DFT results

compound & space group & case & method & remark & result \\
\hline
gaseous Rh(CH3)4F2 & - & - & ωB97M-V//ωB97X-D3(BJ) & a species has a lower, rearranged form & ground-state spin multiplicity 2 \\
the reaction Ni(CH2CHCH2)(Cp)* + H* → Ni(CH2CHCH2)* + CpH* on Ni-terminated δ-Ni2Si(100) (axes b < a < c) precovered with 7.6 H per nm² & - & 1.05 nm² cell & RPBE//rev-vdW-DF2 & the layer rearranges into a higher form than its reference, and a lower one may exist; an adsorbate's ring lies on the surface, and has nearly left its metal; the barrier may be too low, as DFT didn't follow the whole path; DFT didn't follow the whole path & energy barrier measured from the isolated adsorbed reactants 0.54 eV \\
InSb (F-43m) with Si on 3.12% of the In sites (4.5×10²⁰ cm⁻³) & - & periodic array of neutral dopants, at the undoped r2SCAN+rVV10 lattice, no spin-orbit coupling & TASK on r²SCAN geometries & the same calculation in HSE06 missed its lab check & rigid-band blue shift of the absorption edge of the undoped host at the same electron density 1.089 eV; optical mass for the same number of electrons added to the frozen bands of the undoped host 0.192 m₀; unscreened free-carrier plasma energy from rigid filling of the undoped host's conduction bands to the same electron concentration 1.80 eV \\
rhombohedral LaAlO3 & R-3c & Co on Al's site, net spin 3 μB at charge -1 and 2 μB at charge -2 & HISS & - & total mass-weighted distortion ΔQ (-1/-2) 2.24 amu^½ Å; largest atomic displacement between the -1 and -2 charge states 0.08 Å \\
La$_2$Hf$_2$O$_7$ in the amorphous state & - & reaction La-O + H2O → La-OH + H-O of one molecule with one La-O bond, bond length 2.5 Å, site chosen for a low product, attacked atom La (7 O), leaving atom O (2 Hf, 1 La, at 105° and 108° to the bond) & r²SCAN on r²SCAN+rVV10 geometries & not checked against measurements; a learned potential made the glass; other bonds change too; the search is unsure in glasses with a metal; the energy may include a settling of the glass & reactant complex energy with respect to the isolated molecule and the empty glass -0.04 eV \\
pristine Pd(111) & - & C atom (in C2H5; bonded to 2 H and C, and to Pd of the surface; one of 2 alike) of reacted AlEt3 (split into C2H5Al (on Pd) and 2 × C2H5 (on Pd)), surface coverage 0.95 nm⁻² & RPBE ΔSCF on r²SCAN+rVV10 geometries & its lab check passed, but had no case like this; other products may be lower & C 1s core-level binding energy (CLBE, Fermi-level reference, aligned to one measured peak) 283.24 eV \\
hydroxylated (010) surface of β-Ga$_2$O$_3$ with OH densities of 5.8 nm⁻² (terminal) and 5.8 nm⁻² (bridging) & - & C atom (in C2F3O2; bonded to 2 O and C) of the adsorbed product of the step OH* + CF3COOH → O2CCF3* + H2O, surface coverage 0.73 nm⁻² & r²SCAN ΔSCF on r²SCAN+rVV10 geometries & its lab check passed, but had no case like this; the product may have lower forms; less sure, as electrons probably drifted into a level that the hole pulls down & BE(C 1s) relative to E$_{vac}$ of the surface prior to adsorption (single-line experimental calibration) 294.21 eV \\
clean α-Al$_2$O$_3$(1-102) surface & - & etch step CH3F(g) → CH3 (on 1 O) + F (on 1 Al) (CH3F breaking its C-F bond), in-plane cell area of 1.22 nm² & r²SCAN+rVV10 & - & zero-point energy term ΔZPE in the reaction barrier from the adsorbed state -0.06 eV; zero-point energy correction to the TS energy with respect to the isolated reactants 0.00 eV; ZPE correction to E$_{ads}$ (before reaction) 0.06 eV; zero-point energy difference, product minus isolated reactants 0.04 eV \\
β-Si3N4(0001) with 6.0 NH2 and 6.0 NH per nm² & - & C atom (in C12H29N3Ta; bonded to N and 3 C) of the adsorbed product of the step N-H* + Ta(NtBu)(NEt2)3 → N-Ta(NtBu)(NEt2)2* + HNEt2, coverage 0.67 per nm² & HSE06 ΔSCF on r²SCAN+rVV10 geometries & not checked against measurements; the product may have lower forms & core-level C 1s binding-energy shift (relative to C bonded to N and 3 C in gaseous Ta(NtBu)(NEt2)3) -0.69 eV \\
interstitial O defect in the near-interface region of an amorphous HfO$_2$/monolayer WS$_2$ stack & - & 0.1 Å into the monolayer WS2 from interface 1, bonded to 1 S at charge 0, bonded to 1 H + 1 Hf at charge -2 & HSE06+D3(BJ) & one site in one model; this method missed its lab check & A$_{iso}$(183W) of the atom with the highest spin population, q = -1 39.7 MHz \\
fcc Cu Σ3(112)[1-10] symmetrical tilt grain boundary with Fe solute & - & segregation site: most open Cu, boundary area per solute atom = 0.63 nm² & DFT-r2SCAN & this method missed its lab check & segregation energy ΔE$_{seg}$ from a bulk Cu substitutional site (negative if bound) -0.04 eV \\
monoclinic HfO$_2$(-111), initially bare, with 0.8 HBr per nm² added & - & recoil ejection of HfBr from the surface, whole-group outward normal kick of HfBr (shared ligands counted), surface bonds 6 Hf-O + 2 Br-Hf, Hf depth 2.03 Å below the highest atom, 1.31 nm² cell at 0 K & PBEsol on r²SCAN geometries & not checked against measurements & unrelaxed removal energy of neutral HfBr (all atoms fixed) 23.64 eV \\
bare Ir(111) surface & - & band of the skeletal bend at N bonded to two C and two Ir (mixed with the rock of CH3 bonded to N; the highest in wavenumber of 3 such; one mode per cell) at the reacting site after the step Hf(NMe2)4 → Hf(NMe2)3* + NMe2*, simulation cell of 1.0 nm² & DFT-PBEsol & such values missed their lab check in r2SCAN+rVV10; the product may have lower forms & harmonic frequency 511 cm⁻¹ \\
amorphous In-Ga-Zn-O (In:Ga:Zn = 1:1:4) & - & O atom (bonded to 1 In and 3 Zn; 3.04 Å from the defect) at an O vacancy with one H 2.9 Å away (charge -1; as H on metal; the missing O was bonded to 4 Zn; the metals nearest to the vacant site are Zn at 1.1 Å, Zn at 1.6 Å, Zn at 2.2 Å, Zn at 3.2 Å and Zn at 3.3 Å) & DFT-r2SCAN & not checked against measurements; a learned potential made the glass; metals trap two of the electrons, and in HSE06 such forms are almost never as stable as charge +1; includes a lasting rearrangement of the glass; without the cell's charged background, about 0.2 eV higher per unit of positive charge; with the core hole its sign may differ & initial-state O 1s binding energy relative to the average for oxygen in the defect-free film -0.15 eV; initial-state O 1s core-level binding energy shift relative to the same atom in the defect-free structure 0.00 eV \\
ordered Mg$_{0.125}$Zn$_{0.875}$Se & F-43m, No. 216 & As interstitial (As$_{i}$), ordered structure, atoms exchanged with the bulk elements & DFT-HSE06 & a lower state may be missing; the guest may have taken a host atom's site; not checked against measurements & charge-state +3 formation energy (E$_F$ at the VB maximum) 1.17 eV \\
pristine Ni(111) & - & ordered monolayer of the thiol C11H25NS (R-SH → RS* + ½ H2, R = 11-aminoundecyl) & rev-vdW-DF2 & this kind of calculation missed its lab check & packing density with the lowest energy per molecule among 3.85, 4.81 and 5.5 5.50 molecules/nm² \\
sublimation Zr2(C7H17N2O)2(OEt)6(s) → Zr2(C7H17N2O)2(OEt)6(g) (C7H17N2O has SMILES CN(C)CC([O-])CN(C)C) & - & hypothetical P-1 molecular crystal with the packing of its Ti counterpart, primitive cell with Z = 2, disorder represented by an ordered model & r²SCAN-D4//rev-vdW-DF2 & the same calculation in rev-vdW-DF2 missed its lab check on differences between like compounds & static energy of sublimation ΔE$_{sub}$, phonons and molecular vibrations excluded 169.6 kJ/mol; enthalpy of sublimation at 298 K, estimated as the static sublimation energy minus 2RT 164.6 kJ/mol; D4 dispersion contribution to the static sublimation energy 117.1 kJ/mol \\
R3m InGaZnO$_4$ with Si substituted for 4% of the Zn atoms (4.9×10²⁰ cm⁻³) & - & crystalline, separate Ga and Zn layers, periodic dopants (q = 0, site sym. m), undoped r2SCAN cell, w/o SOC & DFT-r2SCAN & the same calculation in HSE06 missed its lab check & Fermi level relative to the valence band maximum 2.839 eV; optical band gap widening 1.096 eV; electron optical effective mass 0.419 m₀; ħω_p 1.80 eV \\
Mo in bcc W at the Σ = 3 symmetric tilt boundary, GB plane (112), rotation axis [1-10] & - & 1 solute atom per 0.74 nm² & DFT-PBEsol & only its sign in r2SCAN was checked against measurements & Rice-Wang change in work of separation per solute atom, solute at its most stable site on either fracture surface (negative if embrittling) -0.26 eV \\
reaction HCOOH* → HCO* + OH* on Rh(111) precovered with 1.9 (EtCp) per nm² & - & A = 1.57 nm² & RPBE//rev-vdW-DF2 & - & reverse activation barrier from the separately adsorbed products 0.13 eV \\
third intermediate in the aqueous cleavage of the Ti-O bond of Ti(OH)3-OTi(OH)3 (a cluster model of TiO2) by HF2⁻ with NH4⁺ & - & 3 further explicit waters, etchant at 1 mol/L, its parts already together, a path on which the metal first binds the new group; at this point: with the bond whole and a new group other than water on the metal & B3LYP-D4/C-PCM & - & titanium–oxygen separation along the bond to the leaving group 2.037 Å \\
a shorted capacitor of polar (Pca21) ZrO2 (001) between Ti-ended TiN(111) electrodes & - & 8 cation planes thick, rock-salt TiN strained to fit the film, abrupt single-domain model, polarization counted from cubic fluorite, with 1/2 N added for each outermost cation at its top interface, polarized toward the top interface & LDA on r²SCAN+rVV10 geometries & not checked against measurements; includes any change in the interface's reconstruction & uncorrected N incorporation energy at the stoichiometric interface, referenced to N$_2$ at 0 K -4.22 eV per N added \\
O_i defect in amorphous In-Ga-Zn oxide, cation ratio In:Ga:Zn = 2:1:2 & - & site that relaxes to a peroxide ion in charge state 0, with one O bonded to Ga at 2.12 Å and In at 2.23 Å and the second O to Ga at 1.94 Å and Zn at 1.97 Å & DFT-r2SCAN & a learned potential made the glass; not checked against measurements, and a related check on crystals missed; one site in one model & transition level (0/2-) above E$_v$ 0.43 eV \\
TiSi (titanium monosilicide) & Pnma, No. 62 & V_Ti–He complex, He coordinated by 7 Si and 6 Ti & r²SCAN+rVV10 on rescaled r²SCAN geometries & not checked against measurements & vacancy trapping energy of interstitial helium neglecting zero-point energy (positive when trapping is favorable) 2.86 eV; He–vacancy binding energy (relative to interstitial He, positive for attraction, with r2SCAN ZPE correction) 2.85 eV \\